Simulation summary

formula; space group; case; method; remark; result; measured
near-interface O vacancy in HfO2/SiO2/strained Si0.75Ge0.25(001) (in-plane lattice constant of Si); -; 2.2 Å into the amorphous SiO2 from interface 1, the upper (001) face of Si0.75Ge0.25 against SiO2, at a site bonded to 2 Si; hybrid DFT (HSE06); "one site in one model; one charge is only metastable; not converged with the cell's size; this method missed its lab check; includes rebonding"; "ε_vert(+1→0) − E_VBM(Si0.75Ge0.25) 1.30 eV; lattice relaxation energy following the vertical +1 → 0 transition 2.42 eV; total mass-weighted displacement, +1/0 21.0 amu^½ Å"; -
(111) face of bare copper; -; ordered monolayer of the phosphonic acid C18H39O3P (R-PO(OH)2 → RPO3H* + ½ H2, R = octadecyl), molecules packed at 3.64 per nm², 1 to a cell; rev-vdW-DF2; -; "n(gauche) for the tail bonds 0 per cell; ⟨N_bonds⟩ (molecule–surface) 3 per molecule; mean bond length between adsorbate O and surface Cu 2.17 Å"; -
gaseous Ta(vinyl)Cl4⁺; -; doublet, rearranged, cation of: tetrachloro(vinyl)tantalum; ωB97X-D3(BJ); -; ZPE correction 1.322 eV; -
amorphous Si3N4 with 4.3 NH2 and 4.3 NH per 100 Å² of surface; -; reaction N-H* + SiH3(NSi2H6) → N-SiH2(NSi2H6)* + H2, 1.16 nm² supercell, gas pressure 10 Pa; transition-state theory on optB88-vdW//r2SCAN+rVV10; "r2SCAN+rVV10 missed its lab check on sticking probabilities; a lower path may exist; an unconfirmed saddle; its edge-sharing tetrahedra may be unusually reactive; one patch of a glass that a learned potential made; the slab has a lower form; with estimated vibrations"; "Arrhenius activation energy of the reaction from the adsorbed state at 250 °C 1.01 eV; common logarithm of the forward reaction rate coefficient (per second, from the adsorbed state) at 250 °C 2.3; log10 kr (reverse reaction, kr in s⁻¹) at 250 °C -3.5; log10 of the reaction probability at 250 °C -8.4"; -
gas-phase dissociative ionization e⁻ + Ir(MeCp)(C2H4)2 → Ir(C2H4)2⁺ + MeCp + 2 e⁻; -; -; r2SCAN-D4//ωB97X-D3(BJ); "not checked against measurements; a ground state's spin is unsure"; 0 K thermochemical threshold energy 11.01 eV; -
the aqueous reaction H2O + SiH4 → SiH3(OH) + H2; -; undissociated molecules at 1 mol/L in pure water, no explicit solvent; r2SCAN-D4/SMD//B3LYP-D4; checked against only a few measurements; free energy of reaction ΔGr (T = 25 °C) -58.9 kJ/mol; -
an O vacancy in amorphous In-Ga oxide (In:Ga = 1:1); -; 180-atom sample no. 8; HISS; "a learned potential made the glass; not checked against measurements; corrected for the glass's own relaxation"; trap depth below EC of the (+2/0) level, with the energetically preferred site taken for each charge -0.02 eV; -
Mo(110) slab with a p(2×1) array of O adatoms in threefold-coordinated hollows (½ monolayer); -; "surface Mo atom (bonded to O and 10 Mo, and to C of the adsorbate; 1.2 Å below the adsorbate-free surface's top heavy atom) beside intact adsorbed 3-hexyne, adsorbate coverage of 0.89 per nm²"; r2SCAN on r2SCAN+rVV10 geometries; a bond of the surface opens; "ground-state partial charge on Mo from Bader analysis 0.56 e; net Bader charge of the core-ionized molybdenum atom, core-hole charge included 0.08 e"; -
the sublimation 1/2 Al2(NHtBu)2(NMe2)4(s) → AlC8H22N3(g); -; molecular crystal, space group P21/c, 2 formula units per primitive cell; rev-vdW-DF2; "this method missed its lab check on differences between like compounds; this functional's sublimation energies depend on the pseudopotentials"; "magnitude of the static lattice energy (vibrations neglected) 186.7 kJ/mol; subl. enthalpy (298 K, ΔE_static − 2RT approximation) 181.7 kJ/mol"; -
amorphous In-Ga-Zn-O (In:Ga:Zn = 1:1:4); -; "metal with a share of the trapped electrons at interstitial H (charge -1; with two electrons trapped on metals)"; r2SCAN ΔSCF; "not checked against measurements; a learned potential made the glass; most sites may ionize in a larger cell; some sites include a lasting rearrangement of the glass; most sites are probably less stable than at charge +1"; Zn 2p binding energy shift scatter (1σ, 9 sites where the selected atom is Zn) 0.24 eV; -
m-ZrO2 (010) slab in vacuum (P21/c, 6 cation layers); -; bare surfaces; HSE06 on r2SCAN+rVV10 geometries; "not checked against measurements; the k-mesh can miss a band edge"; E_vac − E_CBM(bulk) averaged over both faces 3.61 eV; -
amorphous InGaZnO4 generated with a cooling rate of 3 K/ps; -; "O atom (bonded to 1 In, 1 Ga and 1 Zn; 3.39 Å from the defect) at interstitial H (charge +1; as a hydroxyl; nearest metals Zn at 2.3 Å, In at 2.7 Å, In at 2.7 Å, In at 2.8 Å and Zn at 3.0 Å)"; LAK on r2SCAN geometries; "such values missed their lab check; a learned potential made the glass; the sign means little, as η is near 1"; nuclear quadrupole coupling constant C_Q of ¹⁷O -2.58 MHz; -
α-quartz SiO2; P3221; interstitial H next to interstitial O, charge +1, C1 symmetry, local vibrational mode: the highest of 3, mainly a stretch of O-H; RPBE at r2SCAN's lattice; rough, as the stretch pulls hard on its neighbours; ω_harm 3092 cm-1; -
oxygen vacancy in TiN(001)/a-Ta2O5/TiN(001) stack (+5.2 O/nm²); -; N = 8.6×10¹³ cm⁻², a-Ta2O5 site coordinated to 3 Ta, 6.2 Å from the electrode's outermost plane at interface 1; hybrid DFT (HSE06); "one site in one model; includes a wider rearrangement of the stack; a lone defect's would differ; not checked against measurements"; "E_f(EF,electrode) relative to molecular O2 2.79 eV; scavenging energy to move this site's O into the electrode (negative if favourable), on an inner site of the electrode's N, which is pushed towards the interface or into it 3.02 eV; energy change on transferring O from this site to a pre-existing N vacancy in the gate metal (negative if favorable) -1.48 eV; interface segregation energy of O from this site, nearer interface (negative if favourable) 1.71 eV"; -
amorphous In-Ga-Zn oxide (In:Ga:Zn = 2:1:1); -; "O atom (bonded to 3 In; 3.24 Å from the defect) at an O vacancy holding two H (charge 0; as two H on metals; the missing O was bonded to 2 In and 2 Zn; nearest metals Zn at 2.0 Å, In at 2.1 Å, In at 2.2 Å, Zn at 2.5 Å and Zn at 3.4 Å)"; HSE06 on r2SCAN geometries; "such values missed their lab check; a learned potential made the glass"; nuclear quadrupole coupling constant C_Q of ¹⁷O 5.25 MHz; -
the reaction Cu(iPr-amd)* + H* → Cu* + HiPr-amd* on Al-terminated θ-CuAl2(001); -; HiPr-amd: N,N'-diisopropylacetamidine, iPr-amd: N,N'-diisopropylacetamidinate; rev-vdW-DF2; "the saddle is only one stage's, and another may be higher; DFT didn't follow the whole path"; "r(Cu···N) of the scissile bond in the transition structure 2.03 Å; forming N-H bond distance at the TS 1.39 Å; magnitude of the imaginary frequency at the transition state in the rigid-slab approximation 1376 cm-1; net Bader charge of the adsorbate at the transition state -1.36 e; ZPE(TS) − ZPE(reactant state) -0.04 eV"; -
4H-SiC; -; Cr at the Si position, 4H polytype, charge +1, spin 1/2, on the hexagonal site of Si, about C1 symmetry, nucleus: Cr with 4 C at 1.89 to 1.90 Å, part of the defect and with the most spin; r2SCAN on HSE06 geometries; "transition-metal guests' couplings missed their lab check; the orbital term is left out, and may be large; in a test radical the isotropic part was over 25% off the all-electron value"; chromium-53 anisotropic hyperfine coupling T (A∥ = a_iso + 2T) 17.7 MHz; -
gaseous MoO2H; -; name: hydridodioxomolybdenum; binary-encounter-Bethe (BEB) theory on Hartree-Fock orbitals with an ωB97M-V threshold; "not checked against measurements; Hartree-Fock's electronic state may differ from DFT's"; "10 eV total electron ionisation (EI) cross-section 0.0372 Å²; 12 eV total electron ionisation (EI) cross-section 0.155 Å²; 15 eV total electron ionisation (EI) cross-section 0.619 Å²; 20 eV total electron ionisation (EI) cross-section 2.13 Å²; 30 eV total electron ionisation (EI) cross-section 4.38 Å²; 50 eV total electron ionisation (EI) cross-section 6.34 Å²"; -
the aqueous cleavage of the Si-N bond of Si(NHSiH3)2(NH2)-NHSiH3 (a cluster model of silicon nitride) by water; -; 3 further explicit waters, in pure water, associative path; PBE0-D3(BJ)/SMD//B3LYP-D4; "this method missed its lab check; the change with temperature is unreliable; ωB97M-V's Si-N barriers are far below those from measured etch rates"; "log10 of the per-bond transition state theory rate in s⁻¹ at 80 °C in pure H2O -0.5; log10 of the per-bond transition state theory rate in s⁻¹ at 160 °C in pure H2O 0.3"; -
aqueous cleavage of the Ge-Ge bond of Ge(GeH3)(OH)2-GeH3 (a cluster model of germanium) by water (helped by F⁻); -; microsolvated by 3 additional H2O, c(etchant) = 1 mol/L, direct path without an adduct; PBE0-D3(BJ)/SMD//B3LYP-D4; "this method missed its lab check; the change with temperature is unreliable; ωB97M-V's barriers for Ge and SiGe are far above those from measured etch rates"; lg(k/s⁻¹) per bond from Eyring theory at 80 °C and c(etchant) = 1 mol/L -5.4; -
an isolated pair of neutral Be and W atoms; -; lowest electronic state found; scalar-relativistic r2SCAN; -; "gap from the lowest to the next electron configuration found with the atoms 1 Å apart 0.79 eV; gap from the lowest to the next electron configuration found with the atoms 1.1 Å apart 0.66 eV; gap from the lowest to the next electron configuration found with the atoms 1.2 Å apart 0.02 eV; gap from the lowest to the next electron configuration found with the atoms 1.3 Å apart 0.61 eV; gap from the lowest to the next electron configuration found with the atoms 1.5 Å apart 0.60 eV; gap from the lowest to the next electron configuration found with the atoms 1.6 Å apart 0.33 eV"; -
an isolated pair of neutral Os and Pt atoms; -; lowest electronic state found, relative to the separate atoms; scalar-relativistic CCSD(T); "not checked against measurements; lacks spin-orbit coupling, which matters here; less sure, as one determinant describes the pair poorly"; "two-body interaction energy at 2 Å separation -1.748 eV; two-body interaction energy at 2.2 Å separation -3.101 eV"; -
gaseous La(SiH3)3⁻; -; doublet, anion of: tris(silyl)lanthanum; ωB97X-D3(BJ); -; "shortest La–Si bond length (central atom to ligand) 2.904 Å; longest centre–ligand distance r_max(La–Si) 3.079 Å; smallest angle subtended at lanthanum by two bonded silicon atoms 114 °; maximum Si-La-Si angle 123 °"; -
clean (110) surface of NiAl; -; "surface Ni atom (bonded to 6 Al and 4 Ni, and to 2 O of the adsorbate; 0.2 Å below the adsorbate-free surface's top heavy atom) beside reacted O3 (split into 3 × O (on Al and Ni)), adsorbate coverage of 1.08 per nm²"; r2SCAN ΔSCF on r2SCAN+rVV10 geometries; "its lab check passed, but had no case like this; other products may be lower"; "binding energy of the Ni 2p3/2 photoemission line (zero at the Fermi level, calibrated using one measured line) 852.31 eV; Ni 2p3/2 binding energy shift relative to the substrate peak -0.56 eV; Ni 2p3/2 core-level shift excluding final-state screening, relative to the same line of the substrate -0.13 eV; ΔBE_final(Ni 2p3/2) vs. substrate peak -0.43 eV"; -
adsorbed SiH2N(CH3)2 on Sc–Si-terminated ScSi(010) (lattice constants ordered c < a < b); -; -; r2SCAN+rVV10//rev-vdW-DF2; "the same calculation in rev-vdW-DF2 missed its lab check; the program warned about an electronic state"; formation energy ΔEf with respect to gaseous CH4, NH3, SiH4 and H2 0.33 eV; -
Ta; Im-3m; (750) surface, unreconstructed, vicinal to (110); DFT (PBEsol); not checked against measurements; work function Φ 4.48 eV; Ta (Im-3m): work function 4.12 eV (mean of several measurements)
C substituting for Si at the (112)[1-10] symmetric tilt grain boundary in C11b WSi2; -; one solute atom per 0.82 nm²; RPBE; not checked against measurements; change in Griffith work of interfacial separation per solute atom (Rice-Wang, negative if embrittling), solute at the energetically preferred site on either fracture surface 0.76 eV; -
amorphous In-Ga-Zn-O (In:Ga:Zn = 2:1:2); -; "O atom (bonded to 2 In and 1 Ga; 3.28 Å from the defect) at an O vacancy (charge 0; the missing O was bonded to 2 In, 1 Ga and 1 Zn; nearest metals Zn at 1.5 Å, In at 1.9 Å, Ga at 2.5 Å, In at 2.6 Å and Zn at 3.1 Å)"; DFT (r2SCAN); "such values missed their lab check; a learned potential made the glass"; "nuclear quadrupole coupling constant C_Q of ¹⁷O 5.21 MHz; quadrupolar asymmetry parameter ηQ 0.61"; -
C54-TiSi2; -; Li at the Ti position; DFT (PBEsol); not checked against measurements; "defect relaxation volume 0.5 Å3; dE_f/dε for biaxial strain in the (001) plane, tension positive 26 meV/%; dE_f/dε (uniaxial stress ∥ [100], tensile ε > 0) 30 meV/%"; -
intermediate of the gas-phase reaction SiCl3(CH2CH2CH3) + Si(NH2)4 → SiCl2(NH2)(CH2CH2CH3) + SiCl(NH2)3; -; "singlet, whose only reacting bonds are the old Si-N and the new Si-N, off the path; second reactant: a molecular model of an amino group; surface modeled: silicon nitride"; PW6B95-D3(BJ)//ωB97X-D3(BJ); not checked against measurements; relative enthalpy ΔH at 298 K (isolated reactants taken as zero) 1.0 kJ/mol; -
(0001) face of bare ruthenium; -; ordered monolayer of the alcohol C4H10O (R-OH → RO* + ½ H2, R = butyl), molecules packed at 4.54 per nm², 2 to a cell; rev-vdW-DF2; -; "n(gauche) for the tail bonds 0 per cell; ⟨N_bonds⟩ (molecule–surface) 2.5 per molecule; mean bond length between adsorbate O and surface Ru 2.16 Å"; -
orthorhombic TiSi; Pnma; Si vacancy; r2SCAN + transition-state theory with r2SCAN vibrations; "this method missed its lab check on diffusion in compounds; uses lower magnetic states in which it wasn't relaxed"; log10 of the defect diffusion coefficient along the a axis in cm²/s at 300 °C -26.3; -